r2SCAN-D4/SMD//B3LYP-D4 gives the Si(OSiH3)(NH2)2-NHSiH3 + H2PO4⁻ reaction in water (Si–N cleavage, silicon oxynitride cluster model) (explicit solvation by 3 further H2O, 1 mol dm⁻³ etchant, by an associative mechanism) (remark: this method missed its lab check) a Gibbs free energy of the product complex relative to the separated reactants at 25 °C of -29.6 kJ/mol.
PBEsol on HSE06 geometries gives the complex formed by an Al substitutional on Hf and a Sn substitutional on Hf (Al_Hf–Sn_Hf) in monoclinic HfO2 (charge 0, spin 1/2, about C1 symmetry, nucleus: Al with 6 O at 1.85 to 2.11 Å, part of the defect, 2.11 Å from the atom with the most spin) (remark: a lower, rearranged state exists) a ²⁷Al CQ of 5.32 MHz and a net unpaired spin inside the atomic Voronoi polyhedron of -0.006 electrons.
PBE0-D3(BJ)/SMD//B3LYP-D4 with no outer waters predicts that the aqueous conversion of [Ba(H3SiO4)(H2O)8]⁺ (capped square antiprismatic, singlet, ligand bound by 1 OH, protonated at O ×2 and coordinated O) to [Ba(H3SiO4)(H2O)6]⁺ (dodecahedral, singlet, ligand bound by 1 O and 1 OH, protonated at O ×2 and coordinated O) (balanced by liquid water; ligand, in any protonation state: silicate) (remark: not checked against measurements) has a standard Gibbs energy change at 25 °C of 1.4 kJ/mol.
DD-PBE0 on HSE06 geometries gives the complex formed by a Ca substitutional on Y and a Hf substitutional on Y (Ca_Y–Hf_Y) in cubic Y2O3 (charge -1, spin 1/2, on the Y site with 6 O at a mean 2.28 Å and the Y site with 6 O at a mean 2.28 Å, about C1 symmetry, nucleus: Hf with 6 O at 2.06 to 2.20 Å, part of the defect, 3.53 Å from the atom with the most spin) a net unpaired spin inside the atomic Voronoi polyhedron of 0.004 electrons.
r2SCAN+rVV10 gives a shorted capacitor of polar (Pca21) Hf0.5Zr0.5O2 (001) between Ta-ended TaN(111) electrodes (10 cation planes thick, ordered alloy, rock-salt TaN strained to fit the film, abrupt single-domain model, polarization counted from cubic fluorite, at the interface that the polarization points away from) (remark: not checked against measurements; an electrode reconstructed) an interface distance d from the film's terminal cations to the electrode's first atomic layer of 2.83 Å, a rumpling of the electrode's first atomic plane of 0.09 Å, a net Bader charge on the half of the electrode adjacent to the interface of 5.07 e/nm², an avg. Bader charge, outermost film O of -1.36 e and a max. height of film O above the film's terminating cation layer of 1.57 Å.
r2SCAN+rVV10 predicts that the reaction Si-CH3 + HBr → Si-Br + CH4 of one molecule with one Si-CH3 bond in porous OSG (SiCOH) with CH3/Si = 2/3 (Si27C18O45H54 cell) (scission of one 1.84 Å bond chosen for its low-energy product, with 3 O and 1 C around the attacked silicon and 3 H and 1 Si around the leaving carbon, whose other bonds lie 110°, 111° and 111° from it) (remark: the glass is a bond-switching model) has a zero-point correction ΔE_ZPE for the intact molecule adjacent to the bond before reaction (vs. isolated molecule and pristine glass) of 0.04 eV, a zero-point energy correction to the transition-state energy relative to the free gas and the empty glass of 0.09 eV and a ZPE-corrected minus uncorrected reaction energy (relative to the free gas and the empty glass, by-product released to the gas phase) of 0.08 eV.
r2SCAN+rVV10 gives antipolar o-Hf0.75Zr0.25O2 (Pbca) with 3.12% Mg cation substitution compensated by 1.56% vacancies on the O sublattice (fully relaxed Hf23Zr8MgO63 supercell, one special quasi-random structure) an average AIM (Bader) charge of Mg of 1.77 e, an average AIM (Bader) charge of Hf of 2.73 e, an average AIM (Bader) charge of Zr of 2.69 e and an average AIM (Bader) charge of O of -1.36 e.
r2SCAN ΔSCF gives the complex formed by an In substitutional on Ga and a Li substitutional on Ga (In_Ga–Li_Ga) in wurtzite GaN (#186) (charge -2, atom: Li with 4 N at 2.00 to 2.04 Å, part of the defect) (remark: such values missed their lab check, which had only other elements) a ΔEB(Li 1s) relative to Li_Ga (q = -2) of -0.05 eV, an initial-state Li 1s binding-energy shift with respect to the Li_Ga defect with charge -2 of -0.02 eV and a final-state screening term in ΔEB(Li 1s) relative to Li_Ga(q = -2) of -0.03 eV.
PBEsol on HSE06 geometries gives the complex formed by a Si-on-Hf antisite defect and a Si-on-Hf antisite defect (Si_Hf–Si_Hf) in HfSiO4 (#141) (charge +2, spin 1, about C1 symmetry, nucleus: O with 1 Si at 1.59 Å and 1 Hf at 2.08 Å, 3.07 Å from the atom with the most spin) an isotropic part of the ¹⁷O hyperfine tensor of -13.7 MHz, an axial component of the ¹⁷O hyperfine tensor, (A∥ − A_iso)/2 of 0.83 MHz, a ¹⁷O quadrupole coupling constant of -2.66 MHz and a net unpaired spin inside the atomic Voronoi polyhedron of 0.082 electrons.
r2SCAN+rVV10 gives a Ru cluster of 4 atoms on the Si(111) surface, each top Si site bearing a single CH3 (lowest-energy structure found, unreacted with the surface) (remark: this method missed its lab check; may include a change of the surface itself; an atom lies within the surface; the lowest form lies wholly beneath the top layer; the flat form isn't level) a formation energy per metal atom (reference: bulk metal) of 0.82 eV, a cluster binding energy per atom with respect to atoms in vacuum (> 0 if bound) of 5.85 eV and an E_2 + E_2 − EN (adsorbed clusters, N the total number of atoms) of 2.54 eV.
harmonic transition-state theory on optB88-vdW//rev-vdW-DF2 predicts that the reaction Zr(CH3O)(MeCp)(CH3)* → Zr(MeCp)(CH3)* + CH3O* on Al-terminated D023-ZrAl3(110) (remark: the same calculation in rev-vdW-DF2 missed its lab check on barriers) has a log10 of the forward rate constant in s⁻¹ at 200 °C of 5.3, a log10 of the forward rate constant in s⁻¹ at 300 °C of 6.6, a log10 of the forward rate constant in s⁻¹ at 400 °C of 7.6 and a 300 °C reverse rate constant per site at unit coverages, log10(k/s⁻¹) of 4.3.
HSE06-D3(BJ)//r2SCAN+rVV10 predicts that a neutral Se atom on Ge's site in Ge(001)-2x1:Cl (1.28 nm² simulation cell) (remark: r2SCAN+rVV10 missed its lab check) has an E(layer 2) − E(layer 9) of -0.47 eV, a ΔE_seg (L9 → L3, trough site between dimer rows), <0 favourable of -0.23 eV, an E(layer 4, between dimer rows) − E(layer 9) of -0.11 eV, an E_seg(9→4), site below a dimer row, negative = favourable of -0.02 eV, an E_seg, 9th → 6th layer (negative if favorable) of -0.01 eV and a segregation energy from the ninth atomic layer to the top atomic layer, with that site's Cl released to the gas as ½ Cl2, negative if favourable of 0.11 eV.
LDA predicts that antipolar orthorhombic (Pbca) ZrO2 with Gd on 12.5% of the cation sites and F on 6.25% of the anion sites (stress-free, one quasi-random Zr28Gd4O60F4 cell) (remark: not checked against measurements; 4f levels left out) has a computed band-gap energy (counting any defect levels) of 3.82 eV.
PBEsol ΔSCF on HSE06 geometries gives an added P atom (bonded to 1 O at 1.66 Å, 1 Si at 2.29 Å and 1 Ge at 2.34 Å; 0.5 Å into the Si0.5Ge0.5 from the Si0.5Ge0.5/SiO2 interface at the channel's upper face) at a Si dangling bond (backed by one Ge, one O and one Si) with P in place of the Si (charge 0; 0.5 Å into the Si0.5Ge0.5 from the Si0.5Ge0.5/SiO2 interface at the channel's upper face) in a stack of HfO2/SiO2 on strained Si0.5Ge0.5(001) lattice-matched in plane to Si (remark: atoms' shifts narrowly missed their lab check; one small model of the interface; the alloy is an ordered stand-in) a P 2p3/2 BE referenced to the Si0.5Ge0.5 VBM (calibrated to a single experimental peak) of 130.30 eV.
HSE06 ΔSCF gives a Si atom (bonded to 1 F at 1.58 Å, 2 O at 1.64 to 1.66 Å and 1 N at 1.76 Å; bonded to the added F; 2.4 Å into the amorphous Si4O5N2 from the interface) at an O vacancy with added F (charge -1; 2.1 Å into the amorphous Si4O5N2 from the interface) in a stack of Si4O5N2 on Si(001) (remark: atoms' shifts narrowly missed their lab check; one small model of the interface; the frozen core made Si's shifts 12% too large in test molecules; includes this model's interface dipole) a Si 2p core-level binding-energy shift ΔEB from the average peak position inside the pristine silicon of 3.88 eV.
r2SCAN with HSE06 band edges gives P on O's site in rutile GeO2 (P42/mnm) (with the pure elements as reservoirs) (remark: an unsure finite-size correction; not checked against measurements) a formation energy with the Fermi level at midgap of 5.69 eV and a stable charge state q at midgap EF of 5 e.
PBEsol on HSE06 geometries gives an O vacancy (charge +2; 1.9 Å into the amorphous SiO2 from the interface; nearest its centre are O at 1.1 Å, Si at 1.7 Å and O at 2.3 Å) in a stack of layer of (100)-oriented o-Hf0.5Zr0.5O2 with an amorphous SiO2 underlayer (remark: atoms' shifts narrowly missed their lab check; one small model of the interface; the alloy is an ordered stand-in; includes a wider rearrangement of the stack; atoms move off their sites; the defect has rebonded away from its first site) a defect-induced initial-state ΔEB(O 1s) for one atom at a distance of 1.1 Å from the defect center of -0.93 eV, a defect-induced initial-state ΔEB(Si 2p) for one atom at a distance of 1.7 Å from the defect center of -0.28 eV, a defect-induced initial-state ΔEB(O 1s) for one atom at a distance of 2.3 Å from the defect center of -0.39 eV, a defect-induced ΔEB(O 1s) (initial state, one atom 2.6 Å from the defect center, lower of 2 distinct values there) of 0.29 eV, a change in O 1s binding energy on introducing the defect (initial-state model, single atom, higher in value of 2 kinds of site 2.6 Å from the defect centre) of 0.44 eV and a defect-induced initial-state ΔEB(Si 2p) for one atom at a distance of 2.6 Å from the defect center of 0.08 eV.
rev-vdW-DF2 gives H atom transfer from adsorbed CH3CH2CH2 to the Al-terminated NiAl(100) surface, leaving CH3CHCH2* (remark: not checked against measurements) a reaction energy for separately adsorbed reactants and products of -0.37 eV.
transition-state theory on r2SCAN+rVV10 with PBEsol's prefactor gives a lone rhodium adatom at an A step on Rh(111) whose edge has bismuth in every second site (remark: this method missed its lab check on barriers; the adatom is metastable, as it's lower once it enters or rearranges the surface; the slab's magnetism may be an artefact; the added element's arrangement is assumed; the prefactor is assumed, and may be tenfold off) a rate constant k(25 °C) per path for terrace hops of 3.7e+10 s⁻¹ and a rate constant k(100 °C) per path for terrace hops of 9.3e+10 s⁻¹.
r²SCAN gives an O atom (bonded to 3 Ga; 2.68 Å from the defect) (the higher in shift of 2 such) at an O vacancy with one H 2.5 Å away (charge -1; as H on metal; the missing O was bonded to 3 Ga; the metals nearest to the vacant site are Ga at 1.1 Å, Ga at 1.6 Å, Ga at 2.5 Å, Ga at 3.1 Å and Ga at 3.4 Å) in am-Ga2O3 (remark: not checked against measurements; a learned potential made the glass; metals trap two of the electrons; without the cell's charged background, about 0.2 eV higher per unit of positive charge; with the core hole its sign may differ) an O 1s binding energy shift without final-state effects, relative to the O average in the defect-free film of -0.35 eV and an initial-state ΔBE(O 1s) vs. the same atom without the defect of -0.02 eV.
r²SCAN gives an O atom (bonded to 3 Ga; 3.03 Å from the defect) at an O vacancy (charge 0; the missing O was bonded to 3 Ga; nearest metals Ga at 1.5 Å, Ga at 1.6 Å, Ga at 2.2 Å, Ga at 3.1 Å and Zn at 3.5 Å) in amorphous Ga-Zn mixed oxide with a molar Ga-to-Zn ratio of 5:1 (remark: not checked against measurements; a learned potential made the glass; with the core hole its sign may differ) an O 1s binding energy shift without final-state effects, relative to the O average in the defect-free film of -0.39 eV and an initial-state ΔBE(O 1s) vs. the same atom without the defect of -0.28 eV.
r2SCAN-D4//ωB97X-D3(BJ) gives the gas-phase ligand exchange Pt(CH3)2(CO)2 + SiCl(CH3)3 → Pt(CH3)Cl(CO)2 + Si(CH3)4 (remark: not checked against measurements) a ΔH of reaction at 298 K of 11.8 kJ/mol.
RPBE on r2SCAN+rVV10 geometries gives Pd adatom on a free-standing 1H-MoSe2 monolayer with two neighbouring V_Se2 column vacancies, top and bottom Se missing in each (remark: not checked against measurements; leaving the opening costs more) an Eb for penetration through the sheet, from the most stable site of 0.69 eV.
rev-vdW-DF2 gives the transition state for diffusion of H into the Si-terminated C49-TiSi2(021) surface (axes a < c < b, the most weakly bound atom of an adsorbed layer of 9.8 H atoms/nm² (8 per cell), with the others left on the surface, between its most stable site on the surface and that up to 2.37 Å deep) (remark: the real surface would probably be partly covered by its own adatoms) a H height above the topmost atoms of the clean surface of -1.41 Å, a shortest H–Si distance of 1.63 Å, a shortest H–Ti distance of 1.83 Å, a d(H–nearest H) of 1.86 Å, a nearest-neighbor H–H distance between this atom and the rest of the layer of 1.86 Å and a Bader net atomic charge Q(H) of -0.63 e.
rev-vdW-DF2 predicts that WOCl4_ad on the Si termination of tetragonal WSi2(112) already bearing H adatoms at an areal density of 7.2 nm⁻² (periodic surface cell of 1.24 square nanometres) (remark: this method missed its lab check on clean surfaces; the layer rearranges into a higher form than its reference, and a lower one may exist; an adsorbed state may be short-lived) has a shift in adsorption energy vs. the clean surface (positive if weaker) of 0.70 eV.
rev-vdW-DF2 gives SiMe3(NMe2) adsorbed on bare tetragonal W2N(001), of the β-Mo2N type (0.68 intact molecules per nm²) (remark: the surface is metastable, as it has a lower form; at best metastable, as a reacted form is lower in r2SCAN+rVV10) a length of the shortest adsorbate-to-surface N-W bond of 2.37 Å.
r2SCAN+rVV10 predicts that the 6-cation-layer brookite TiO2(001) slab in vacuum (Miller indices based on a 9.2 × 5.4 × 5.1 Å unit cell, replacement of 3 O with 2 N, 1 such per 50 Å² cell on each surface) (remark: not checked against measurements) has an average net cation charge from Bader analysis in cation layer 1 from the surface, mean of both surfaces of 2.18 e, an average net cation charge from Bader analysis in cation layer 2 from the surface, mean of both surfaces of 2.31 e and an average net cation charge from Bader analysis in cation layer 3 from the surface, mean of both surfaces of 2.34 e.
rev-vdW-DF2 predicts that Mn_Cu in Cu(100) (site depth 5.4 Å) has a Mn height above the topmost atoms of the clean surface of -5.34 Å, a Mn displacement from the ideal lattice site of 0.02 Å, a shortest Mn–Cu distance of 2.56 Å, a Bader net atomic charge Q(Mn) of 0.53 e, a change in the total magnetic moment of the slab of 3.8 μ_B and a maximum host-atom displacement of 0.07 Å.
DD-PBE0 on HSE06 geometries gives N on O's site next to N on O's site in rutile SnO2 (P42/mnm) (charge 0, spin 1, about C2h symmetry, nucleus: N with 3 Sn at 2.10 to 2.11 Å, part of the defect and with the most spin, mean of 2 alike) an isotropic part of the nitrogen-14 hyperfine tensor of 15.2 MHz, a nitrogen-14 anisotropic hyperfine parameter (A∥ − a)/2 of 20.8 MHz, a quadrupolar coupling constant CQ for nitrogen-14 of 4.36 MHz and a net unpaired spin inside the atomic Voronoi polyhedron of 0.937 electrons.
PBEsol predicts that a single B-step kink (close-packed step, triangular microfacet) on (111) of Al (#225) (6-fold coordinated Al site (neighbors within 3.41 Å) on vicinal (13 15 7) with 8.2 Å wide terraces and a kink–kink distance of 9.9 Å, no reconstruction) has an atomic shift from the bulk-truncated position perpendicular to the vicinal plane (positive toward the vacuum) of -0.08 Å and a mean bond-length relaxation (d − d_bulk)/d_bulk of -2.4 %.
RPBE gives Zr on Co's site in Co (Fm-3m) (remark: this method missed its lab check) a ΔE^f (hydrostatic, ΔV/V0 = -1.5%) of 180 meV, a ΔE^f (hydrostatic, ΔV/V0 = +1.5%) of -174 meV, a formation energy shift under -2% in-plane biaxial strain on (111) of 354 meV, a formation energy shift under +2% in-plane biaxial strain on (111) of -331 meV, a change in defect formation energy at -1% strain under uniaxial stress along [100] of 32 meV and a change in defect formation energy at +1% strain under uniaxial stress along [100] of -32 meV.
optB88-vdW//rev-vdW-DF2 predicts that CHC(C)NH2* on Co/Si-terminated CoSi2(110) (remark: the same calculation in rev-vdW-DF2 missed its lab check) has an E_form (ref. CH4(g), NH3(g), H2(g)) of 3.76 eV.